Formula, Space group, Case, Functional, Remark, Calculated Eg [eV], experimental value
Cd3Hg2Se5, R3m, on the lattice of Cd3Hg2S5, HSE06, -, 0.80, -
Na2La2SSe3, P3m1, -, GW (G0W0@r2SCAN), -, 3.19, -
ZnIn2SiO6, R3, -, B3LYP, -, 3.99, -
BaCuP, I41md, -, HISS+SOC, -, 1.21, -
ordered AuBr1.5Cl0.5, Pm, at 4 gigapascals, HISS, "doubtful: the run may have ended in a false, metastable or unconverged electronic or spin state", 0.00, -
chalcopyrite MgGeP2, -, under +2.25% shear between [100] and [001], HSE06, -, 2.07, "unstrained MgGeP2 (sphalerite, F-43m): band gap 2.0 eV"
Ge3InGaTe6, R3m, lattice parameters set to Ge3BiGaTe6 values, HSE06, -, 0.00, -
Cd3BeN2O, P4/mmm, -, HSE06, -, 0.00, -